Calculated properties

InGaZnO4 in the amorphous phase, In atom (neighbours O at 2.08, 2.09, 2.13, 2.26 and 2.27 Å; nearest metal Zn at 3.10 Å; 2.35 Å from the defect) at an O vacancy (charge +1; the missing O was bonded to 3 In and 1 Zn; nearest metals In at 2.1 Å, In at 2.3 Å, In at 2.4 Å, Zn at 2.4 Å and Zn at 3.0 Å) | r2SCAN meta-GGA (remark: not checked against measurements; a learned potential made the glass; it may ionize in a larger cell; this method's Ga and In couplings were 30 to 70% too small in two measured radicals; the isotropic part lacks core polarization; this form is never the stable one in HSE06) | isotropic ¹¹⁵In hyperfine coupling: 360 MHz | principal ¹¹⁵In hyperfine value (smallest in size): 355 MHz | principal ¹¹⁵In hyperfine value (middle in size): 356 MHz | principal ¹¹⁵In hyperfine value (largest in size): 370 MHz